Calculated properties

With DFT-HSE06, we obtain for WCo2B4 (No. 71) a ΔE_f of -0.19 eV per atom. Calculations on ordered Hf0.5Ti0.5Se2 (No. 12) with DFT (LDA) (remark: doubtful: it includes the strain energy of another functional's geometry) yield a ΔE_f of -1.20 eV per atom. With PET-OMat-S (machine-learned potential), we obtain for Mn5Hg2S6Se (No. 44) (remark: not the ground state) a ΔE_f of -0.40 eV per atom. Calculations on ordered Sr3Mg1.5Zn0.5Cu (No. 65) with DFT-HSE06 yield a ΔE_f of -0.01 eV per atom. Calculations on WMo5C6 (P-6m2) with DFT-r2SCAN yield a ΔE_f of -0.22 eV per atom. Calculations on Al6P5As (No. 156) with DFT (LDA) (remark: doubtful: it includes the strain energy of another functional's geometry) yield a ΔE_f of -0.57 eV per atom. With DFT-r2SCAN, we obtain for Cu3AlGa2O6 (C2/m) a ΔE_f of -1.80 eV per atom. Calculations on InAlSb2 (P2/m) with DFT-PBEsol yield a ΔE_f of 0.08 eV per atom. With DFT-r2SCAN, we obtain for BaAsO3 (No. 225) a ΔE_f of -2.01 eV per atom. With DFT-PBEsol, we obtain for SrZnOTe (No. 186) a ΔE_f of -1.65 eV per atom. With DFT-PBEsol, we obtain for LaRh2Zn3 (No. 191) a ΔE_f of -0.51 eV per atom. Calculations on TiVW2 (No. 123) with SevenNet-l3i5 (machine-learned potential) yield a ΔE_f of -0.13 eV per atom. With DFT-HSE06, we obtain for SnZnSe2 (P63mc) (remark: doubtful: it includes the strain energy of another functional's geometry) a ΔE_f of -0.50 eV per atom. Calculations on ZrAgInSn (No. 47) with WC (remark: doubtful: it includes the strain energy of another functional's geometry) yield a ΔE_f of -0.31 eV per atom. Calculations on ordered Mg2In0.5Ga0.5SbN4 (No. 6) with MACE-MPA-0 (machine-learned potential) yield a ΔE_f of -0.40 eV per atom. Calculations on BaSe2O6 (R3) with HSE06+D3(BJ) yield a ΔE_f of -1.12 eV per atom.